Computed values

[r2SCAN+SOC] Ir₂Si (Fm3̄m, no. 225): DOS near E_F (about ±0.2 eV) = 0.786 states/eV per atom, mean Fermi velocity ⟨v_F⟩ = 6.321 10⁵ m/s
[HSE06] L12 Pt₃Al(311) slab, film 5.8 angstroms in thickness: DOS near E_F (about ±0.2 eV) = 0.465 states/eV per atom
[r²SCAN] Ti3Ir (Fm-3m), (110) surface, 4.4 Å film: DOS near E_F (about ±0.2 eV) = 1.676 states/eV per atom
[LDA] CaY₂Au₂CuIn₃(110) slab (Amm2, no. 38), film 5.4 angstroms in thickness (remark: doubtful): DOS near E_F (about ±0.2 eV) = 0.770 states/eV per atom
[optB88-vdW] Pd₆Sb₂P(101̄0) slab (P6̄2m, no. 189), film 12.0 angstroms in thickness: DOS near E_F (about ±0.2 eV) = 0.459 states/eV per atom
[HSE06] IrNi₅ (Amm2, no. 38): DOS near E_F (about ±0.2 eV) = 0.325 states/eV per atom, spin polarization near the Fermi level = -10.74 %, maximum spin magnetic moment on a single atom = 1.178 Bohr magnetons
[r2SCAN+D3(BJ)+SOC] ScZr₂Zn₃(110) slab (P4/mmm, no. 123), film 9.3 angstroms in thickness: DOS near E_F (about ±0.2 eV) = 0.881 states/eV per atom
[MS0] Nb2Se (C2/m), (100) surface, 13.9 Å film: DOS near E_F (about ±0.2 eV) = 0.473 states/eV per atom